At the HISS + transition-state theory with r2SCAN prefactors level, the N2 interstitial in amorphous InGaZnO4 with a low mass density of 5.53 g cm⁻³ (mean over sites beside voids) (remark: a learned potential made the glass; not checked against measurements; a lower hop is often missed; one hop doesn't show how mobile it is) shows a log10 of the lowest-barrier hop's rate per second (charge 0, N2 moves to another place, at 100 °C) of -14.6, a log10 of the lowest-barrier hop's rate per second (charge 0, N2 moves to another place, at 250 °C) of -7.2 and a log10 of the lowest-barrier hop's rate per second (charge 0, N2 moves to another place, at 400 °C) of -3.1.